Simulation summary

Within PBEsol, a neutral vacant C site in AlZr₃CN (P3̄m1, No. 164) (36-atom host supercell, chemical potentials taken from the elemental phases) is found to have an E_form of 2.50 eV. Within r2SCAN, a neutral vacant Nb site in W₅Nb₂Ta (I4/mmm, No. 139) (32-atom host supercell, chemical potentials taken from the elemental phases) is found to have an E_form of 5.24 eV. Within HSE06, a neutral vacant As site (site 6 of 6) in Ga₄In₃PAs₆ (R3m, No. 160) (42-atom host supercell, chemical potentials taken from the elemental phases) (remark: doubtful: it includes the strain energy of another functional's geometry) is found to have an E_form of 2.72 eV. Neutral antisite Al on the Au sublattice in Al₂AuZr (P4/mmm, No. 123) (32-atom host supercell, chemical potentials taken from the elemental phases) was studied in r²SCAN+D3(BJ)+SOC, where its E_form equals -0.03 eV. Within PBEsol, a neutral U vacancy in NaUO4 (R-3m) (24-atom cell, from the pure elements) (remark: doubtful) is found to have an E_form of 17.12 eV. A neutral In interstitial in CsK2InCl6 (R3) (40-atom cell, from the pure elements) was studied in MACE-MPA-0 (machine-learned potential), where its E_form equals 0.00 eV. Within PBEsol, a neutral Sb vacancy in RbLi2SbSe4 (I-42m) (64-atom cell, from the pure elements) is found to have an E_form of 2.15 eV. Neutral antisite Pd on the Pt sublattice in Pd₆PtSc (P4/mmm, No. 123) (32-atom host supercell, chemical potentials taken from the elemental phases) was studied in vdW-DF2 (remark: doubtful: it includes the strain energy of another functional's geometry), where its E_form equals -0.06 eV. Neutral antisite Mg on the La sublattice in YLa₂MgO (P4/mmm, No. 123) (30-atom host supercell, chemical potentials taken from the elemental phases) was studied in HSE06 (remark: doubtful: it includes the strain energy of another functional's geometry), where its E_form equals 1.06 eV. A neutral Cd vacancy (site 2 of 3) in Cd5Zn3S7Te (Cm) (32-atom cell, from the pure elements) was studied in MACE-MPA-0+D3(BJ) (machine-learned potential), where its E_form equals 2.33 eV. Within MS1, neutral antisite Hf on the Zr sublattice in V₂Zr₂HfN₅ (R3̄m, No. 166) (40-atom host supercell, chemical potentials taken from the elemental phases) (remark: doubtful: it includes the strain energy of another functional's geometry) is found to have an E_form of -2.50 eV. Within r²SCAN+SOC, a neutral vacant La site in Cr₂La₂C₃ (C2/m, No. 12) (28-atom host supercell, chemical potentials taken from the elemental phases) (remark: doubtful: it includes the strain energy of another functional's geometry) is found to have an E_form of 2.46 eV. Within r2SCAN, a neutral Pt vacancy in Pt4Ag5 (I4/mmm) (27-atom cell, Ag-rich) is found to have an E_form of 0.83 eV. Within r²SCAN+D3(BJ), a neutral native Se interstitial in La₂SeF₂Cl₂ (R3̄m, No. 166) (28-atom host supercell, chemical potentials taken from the elemental phases) is found to have an E_form of 2.13 eV. Within HSE06, a neutral vacant W site in Al₁₂W₂NbTi (Pmmm, No. 47) (32-atom host supercell, chemical potentials taken from the elemental phases) (remark: doubtful: it includes the strain energy of another functional's geometry) is found to have an E_form of 0.75 eV. Within r2SCAN, neutral antisite Li on the Ti sublattice in TiCu₃LiTe₄ (P4̄3m, No. 215) (36-atom host supercell, chemical potentials taken from the elemental phases) (remark: doubtful) is found to have an E_form of 2.08 eV. A neutral vacant Bi site (site 2 of 3) in Bi₃TlCs₄ (Pmm2, No. 25) (32-atom host supercell, chemical potentials taken from the elemental phases) was studied in HSE06 (remark: doubtful: it includes the strain energy of another functional's geometry), where its E_form equals 1.72 eV. Within r²SCAN+SOC, a neutral Cu interstitial in In3Ga5P2As6 (P1) (32-atom cell, from the pure elements) (remark: doubtful: it includes the strain energy of another functional's geometry) is found to have an E_form of 1.88 eV. Within MACE-MPA-0 (machine-learned potential), a neutral O vacancy (site 6 of 8) in Sn12GeSiO16 (P3m1) (30-atom cell, from the pure elements) is found to have an E_form of 3.91 eV. A neutral vacant Pd site in PdKCsH₄ (I4̄m2, No. 119) (56-atom host supercell, chemical potentials taken from the elemental phases) was studied in PBEsol, where its E_form equals 1.83 eV. A neutral As vacancy in InAlAsSb (Pmn21) (32-atom cell, from the pure elements) was studied in r2SCAN, where its E_form equals 3.18 eV. A neutral Ba vacancy in Ba2Ag4SnGe3 (P-4m2) (30-atom cell, from the pure elements) was studied in HSE06 (remark: doubtful: it includes the strain energy of another functional's geometry), where its E_form equals 3.85 eV. Within SCAN+rVV10, a neutral vacant Rb site in PbRb₂Te₂ (Ibam, No. 72) (30-atom host supercell, chemical potentials taken from the elemental phases) (remark: doubtful: it includes the strain energy of another functional's geometry) is found to have an E_form of 2.47 eV. Within rev-vdW-DF2, a neutral native Nb interstitial in NbHf₃S₈ (P3̄m1, No. 164) (36-atom host supercell, chemical potentials taken from the elemental phases) (remark: doubtful: it includes the strain energy of another functional's geometry) is found to have an E_form of -1.37 eV. A neutral vacant Si site in ordered ZrCuGe₀.₅Si₀.₅Sb (P4̄m2, No. 115) (32-atom host supercell, chemical potentials taken from the elemental phases) was studied in LDA (remark: doubtful: it includes the strain energy of another functional's geometry), where its E_form equals 1.83 eV. A neutral native Zn interstitial in ZnCdMgO₃ (P6₃mc, No. 186) (48-atom host supercell, chemical potentials taken from the elemental phases) was studied in r²SCAN+D3(BJ), where its E_form equals 2.20 eV. A neutral Mg vacancy (next to 1 Hf, 5 Mg and 8 Ni) in Mg3HfNi4 (P4/mmm) (32-atom cell, from the pure elements) was studied in PBEsol, where its E_form equals 2.30 eV. Within PET-OMat-S (machine-learned potential), neutral antisite Cu on the Au sublattice (11-fold site) in CuAu₅Mn (P4/mmm, No. 123) (28-atom host supercell, chemical potentials taken from the elemental phases) is found to have an E_form of 0.34 eV. Within PBEsol, a neutral vacant P site (site 4 of 4) in B₃P₂Sb (P3m1, No. 156) (48-atom host supercell, chemical potentials taken from the elemental phases) (remark: doubtful: the cell, or its vacuum, may be too small for this result) is found to have an E_form of 4.16 eV. Neutral interstitial H in RhBa₂ (P3̄m1, No. 164) (Rh-rich environment, 36 atoms per supercell) was studied in HSE06 (remark: doubtful: it includes the strain energy of another functional's geometry), where its E_form equals -0.81 eV. Within PBEsol, a neutral native Sn interstitial in SnAgNb₄C₂ (P6̄m2, No. 187) (32-atom host supercell, chemical potentials taken from the elemental phases) is found to have an E_form of 0.01 eV. Within rSCAN, neutral antisite Mo on the W sublattice (next to 6 Se) in ordered W₀.₇₅Mo₀.₂₅Se₁.₅Te₀.₅ (Imm2, No. 44) (24-atom host supercell, chemical potentials taken from the elemental phases) (remark: doubtful: it includes the strain energy of another functional's geometry) is found to have an E_form of -0.43 eV.